First-principles data

a-SiO2 surface at a coverage of 4.1 OH/nm², band of the N-C stretch of CH2 bonded to C and N (mixed with the C-C stretch of CH3 bonded to C; 2 modes per cell) at the reacting site after the step O-H* + Hf(NEtMe)4 → O-Hf(NEtMe)3* + HNEtMe, cell covering 1.5 square nanometres / rev-vdW-DF2 (remark: not checked against measurements; one small patch, and a learned potential made the glass; the product may have lower forms) / integrated IR absorption intensity per cell, polarised along the surface normal: 11 km/mol